Calculated properties

Calculations on neutral titanium on the niobium site (TiNb) in Y$_2$TiNbSi$_2$ (No. 115) (pure-element reservoirs, 24-atom supercell) with DFT (PBEsol) yield an E$_f$ of -0.06 eV.